{"formula": "α-alumina", "case": "chromium atom occupying an aluminum lattice site, q = -2, S = 5/2, approximately C3 symmetry", "xc": "HSE06 hybrid DFT", "net spin on all the Al atoms [electrons]": 0.08, "net spin on all the Cr atoms [electrons]": 4.37, "net spin on all the O atoms [electrons]": 0.55}
{"formula": "aluminum nitride (AlN)", "case": "magnesium atom occupying an aluminum lattice site paired with a boron atom occupying an aluminum lattice site, charge state +1, S = 1, approximately Cs symmetry", "xc": "DD-PBE0 on HSE06 geometries", "net spin on all the Al atoms [electrons]": 0.01, "net spin on all the B atoms [electrons]": 0.00, "net spin on all the Mg atoms [electrons]": 0.02, "net spin on all the N atoms [electrons]": 1.97}